Computed values

When a free-standing 2D crystal of Mo<sub>2</sub>SSe<sub>3</sub> (space group P2<sub>1</sub>/m) (2 ML) is calculated with optB86b-vdW, the E<sub>vac</sub> − E<sub>VBM</sub> is 5.56 eV.
When a bismuth dopant on a germanium site (Bi<sub>Ge</sub>) in beta-Ge<sub>3</sub>N<sub>4</sub> (1 out of 12) is calculated with mBJ (remark: doubtful), the total magnetization of the cell is 1 μ_B.
We ran HSE06@PBE on a free-standing 2D crystal of BiSbTe<sub>3</sub> (space group R3m) (3 ML) (remark: doubtful) and found that its E<sub>vac</sub> − E<sub>VBM</sub> is 4.86 eV.
When Zn<sub>4</sub>TeSe<sub>2</sub>S (space group P-42m) is calculated with GLLB-SC, the harmonic average of the effective mass of holes over crystal directions is 0.273 mₑ.
We ran PBE on the (11-20) surface plane of In<sub>2</sub>Al<sub>3</sub>P<sub>2</sub>As<sub>3</sub> (space group R3m) (4.1 Å thick film) and found that its E<sub>vac</sub> − E<sub>VBM</sub> is 5.56 eV.
When the (001) surface plane of HfGeO<sub>4</sub> (space group P2/c) (9.9 Å thick film) is calculated with PBE, the EA is 3.07 eV.
We ran PBEsol on the (010) surface plane of Li<sub>2</sub>Ga<sub>2</sub>Se<sub>3</sub>S (space group Cm) (9.8 Å thick film) and found that its calculated VBM–CBM gap is 1.03 eV.
We ran r²SCAN+rVV10 on the (11-20) surface plane of NaYAsBr (space group R3m) (12.4 Å thick film) and found that its E<sub>vac</sub> − E<sub>VBM</sub> is 4.37 eV.
When a sheet of SnCuO2 (space group P4mm) (4 layers) is calculated with PBEsol+D3(BJ) (remark: doubtful), the density of states N(E) averaged over approximately E<sub>F</sub> ± 0.2 eV is 0.399 states/eV per atom.
When Y<sub>2</sub>Sc<sub>2</sub>InN<sub>5</sub> (space group C2/m) is calculated with PBEsol (remark: without LO-TO splitting), the top zone-centre optical mode is 588 1/cm.
We ran LDA on a thallium dopant on a mercury site (Tl<sub>Hg</sub>) in MgHgSeTe (space group R3m) (14.3% Tl doping) and found that its calculated widest DOS gap near the Fermi level E<sub>F</sub> is 0.376 eV and its calculated energy gap between occupied and unoccupied states is 0.000 eV.
We ran GFN1-xTB (tight binding) on Ge<sub>9</sub>Sn<sub>2</sub>C (space group Cm) and found that its cell volume per atom is 22.5 Å³/atom.
We ran PET-MAD-S 1.6 (machine-learned potential) on Ga<sub>2</sub>Al<sub>2</sub>SbAs<sub>3</sub> (space group R3m) (remark: doubtful: the cell is unstable against strain in DFT) and found that its elastic stiffness c44 is 33.12 GPa, its isotropic Poisson ratio (VRH) is 0.253, its hardness (Vickers, empirical estimate) is 5.562 GPa, its longitudinal sound speed in the polycrystalline material is 4.917 km s⁻¹, its polycrystalline transverse sound velocity is 2.828 km s⁻¹ and its Debye temperature (elastic) is 322.7 K.
We ran HSE06@PBE on the (11-20) surface plane of ferroelectric LiNbO<sub>3</sub> (space group R3c) (7.8 Å thick film) and found that its calculated VBM–CBM gap is 4.92 eV. Experiment gives bulk LiNbO3 (R3c) a band gap of 4.0 eV (approximate value).
When the (0001) surface plane of D019 MgCd<sub>3</sub> (10.1 Å thick film) is calculated with PBE, the mean nearest-neighbor separation is 3.146 Å, the vertical distance between the film's topmost and bottommost nuclei is 7.995 Å and the separation of the closest pair of atoms is 3.133 Å.
When a sheet of In2SbI (space group P63mc) (3 layers) is calculated with PBE+D3(BJ) (remark: doubtful), the E<sub>vac</sub> − E<sub>VBM</sub> is 4.13 eV.
When Hf3Ti (space group Imm2) is calculated with PBE (remark: doubtful: it includes the strain energy of another functional's geometry), the ΔH<sub>mix</sub> from the P63/mmc end members Hf and Ti is 29.41 meV per atom.
When Ca<sub>2</sub>Cl<sub>3</sub>F (space group Pn-3m) is calculated with PBEsol, the electron effective mass is 0.72 mₑ.
We ran HSE06@PBE on the (110) surface plane of GeSiC<sub>2</sub> (space group I-42d) (9.5-Å-thick slab passivated with hydrogen) and found that its EA is 2.30 eV.
When a sheet of PbSeO3 (space group P21/m) (3 layers) is calculated with rVV10, the electron effective mass is 0.46 mₑ.
We ran HSE06 on wurtzite ZnS (space group P63mc) and found that its calculated VBM–CBM gap is 3.55 eV. Experimentally, it has a band gap of 3.91 eV (2H, 2 K, gap at Gamma).
We ran PBEsol+D3(BJ) on Si4GeC3 (space group P-43m) (remark: doubtful) and found that its density of states N(E) averaged over approximately E<sub>F</sub> ± 0.4 eV is 0.114 states/eV per atom.
When a neutral Al interstitial in Ga5AlAs6 (space group P3m1) (36-atom cell, from the pure elements) is calculated with PBE (remark: doubtful: it includes the strain energy of another functional's geometry), the formation energy E<sub>f</sub> is 2.04 eV.
We ran r2SCAN on Ti substituting for Lu in rock-salt LuS (space group Fm-3m) (1 in 16) and found that its density of states N(E) averaged over approximately E<sub>F</sub> ± 0.4 eV is 0.390 states/eV per atom and its spin polarisation in the vicinity of the Fermi level is 3.25 %.
When the (100) surface plane of WGeSi (space group Cmcm) (4.6 Å thick film) is calculated with PBEsol, the calculated VBM–CBM gap is 0.00 eV.
When the (11-20) surface plane of Al<sub>5</sub>P<sub>3</sub>As<sub>2</sub> (space group R3m) (7.9 Å thick film) is calculated with PBEsol, the mean nearest-neighbor separation is 2.358 Å, the vertical distance between the film's topmost and bottommost nuclei is 6.586 Å and the separation of the closest pair of atoms is 2.324 Å.
When the (10-10) surface plane of ThNiIn (space group P-62m) (6.3 Å thick film) is calculated with PBEsol, the density of states N(E) averaged over approximately E<sub>F</sub> ± 0.2 eV is 1.128 states/eV per atom.
We ran MACE-MPA-0 (machine-learned potential) on a manganese dopant on a titanium site (Mn<sub>Ti</sub>) in HfTiSi<sub>2</sub> (space group Pmc2<sub>1</sub>) (1 out of 8) and found that its substitutional energy is 1.64 eV.
We ran PBE on a neutral vacancy on the carbon sublattice (V<sub>C</sub>) in TaNbC<sub>2</sub> (space group R-3m) (28-atom simulation cell) and found that its density of states N(E) averaged over approximately E<sub>F</sub> ± 0.4 eV is 0.355 states/eV per atom.
When the (100) surface plane of TeO<sub>3</sub> (space group Pnma) (7.9 Å thick film) is calculated with PBE, the specific surface energy is 1.12 J/m2.
When Ge<sub>2</sub>SnSiO<sub>8</sub> (space group P1) is calculated with PBEsol (remark: doubtful), the harmonic average of the effective mass of holes over crystal directions is 7.019 mₑ.
We ran LDA on a sheet of Sb2SSeTe (space group R3m) (3 layers) (remark: doubtful) and found that its EA is 4.89 eV.